Calculated properties

| crystal | theory | remark | reaction energy for separately adsorbed reactants and products [eV] |
|---|---|---|---|
| bond scission of adsorbed CH<sub>2</sub>C(C)CH<sub>2</sub> that gives CH<sub>2</sub>C(C)CH* and H* on molybdenum (111) | optB88-vdW//rev-vdW-DF2 | not checked against measurements | -0.33 |
| bond scission of adsorbed CHCCHC that gives CCHCC* and H* on ruthenium (10-15) | rev-vdW-DF2 | not checked against measurements | -0.07 |